Crystal & Symmetry & Theory & Remark & Result \\
\hline
TiPtCu2 & P4/mmm & AM05+SOC & - & density of states within about 0.2 eV of the Fermi level 1.309 states/eV per atom \\
HfZrPtTe6 & Cm & PET-OMAD-S (machine-learned potential) & doubtful: it includes the strain energy of another functional's geometry & energy of formation -0.63 eV/atom \\